[DFT-HSE06] MgO, Pb_{Mg} defect, charge +1, spin 1/2, about Oh symmetry, nucleus: Mg with 6 O at 2.03 to 2.11 Å, 4.27 Å from the atom with the most spin, mean of 6 alike (remark: the isotropic part lacks core polarization): ²⁵Mg HFC principal component A_ii (smallest in magnitude) = -3.38 MHz, ²⁵Mg HFC principal component A_ii (middle in magnitude) = -3.38 MHz, largest-magnitude principal value of the ²⁵Mg hyperfine tensor = -4.56 MHz
[DFT-HSE06] cubic diamond (C), O_{C}–Mg_{C} complex, charge 0, spin 1, about Cs symmetry, nucleus: Mg with 1 O at 1.73 Å and 10 C at 1.83 to 2.59 Å, part of the defect, 2.43 Å from the atom with the most spin (remark: the ground state is unsure; the isotropic part lacks core polarization): ²⁵Mg HFC principal component A_ii (smallest in magnitude) = 0.32 MHz, ²⁵Mg HFC principal component A_ii (middle in magnitude) = 7.10 MHz, largest-magnitude principal value of the ²⁵Mg hyperfine tensor = 7.95 MHz